crystal & symmetry & theory & calculated smallest direct gap [eV] \\
\hline
orthorhombic BaCaCl$_4$ & P2$_1$2$_1$2$_1$ & r2SCAN+rVV10 & 5.92 \\
trigonal LuCoTeO$_6$ & P312 & HSE & 4.70 \\
rhombohedral Fr$_3$Ra$_2$SbBr$_4$ & R$\bar{3}$m & HSE & 1.26 \\
orthorhombic B$_2$P$_3$ & Cmc2$_1$ & HSE & 1.50 \\